{"formula": "Cs1 O3 Ru1", "sg": "P2₁/c", "xc": "PBEsol", "remark": "not the ground state", "lowest zone-center optical phonon frequency (negative if imaginary) [cm⁻¹]": 16.86}
{"formula": "Hf1 Ir6 Ta1", "sg": "Fm-3m", "xc": "r2SCAN", "atomic volume [Å³ per atom]": 15.1}
{"formula": "Cr2 Fe1 Ni3", "sg": "P4/mmm", "xc": "PBEsol", "calculated band gap Eg [eV]": 0.00}
{"formula": "C1 La2 N1 Ni4 Sb2", "sg": "C2/m", "case": "-0.75% uniaxial deformation along [010]", "xc": "HSE06", "calculated band gap Eg [eV]": 0.00}